| formula | symmetry | case | theory | remark | result |
|---|---|---|---|---|---|
| Mo₄SSe₄Te₃ | P3m1, trigonal | - | PET-OMat-S+D3(BJ) (machine-learned potential) | without LO-TO splitting | maximum zone-center phonon frequency (no LO-TO splitting) 423 1/cm |
| MgCaCl2Br2 | Cm | - | PET-OMat-S+D3(BJ) (machine-learned potential) | - | average volume per atom 27 Å³/atom |
| In2AgF3 | P-3m1 | - | PBEsol | - | m_e* 0.30 m_0 |
| LaScBiAlO₆ | R3, rhombohedral | sheared by +1.8% between the [112̄0] and [11̄00] axes | PBE | - | calculated band gap 2.4 eV |